Simulation summary

NbOF3 (space group P-421m)
functional: r2SCAN+rVV10
density: 4.16 g/cm³
energy above competing phases: 61 meV/atom
cohesive energy: 5.68 eV/atom

KNbS2 (space group P63/mmc)
functional: r2SCAN
density: 4.03 g/cm³
energy above competing phases: -3 meV/atom

natisite-type Na₂TiGeO₅
functional: r2SCAN
density: 3.61 g/cm³
energy above competing phases: -12 meV/atom
cohesive energy: 5.21 eV/atom
observed: density 3.56 g/cm³ (single crystal, X-ray density, X-ray diffraction)

alpha-HfNI
functional: r2SCAN+D3
density: 7.42 g/cm³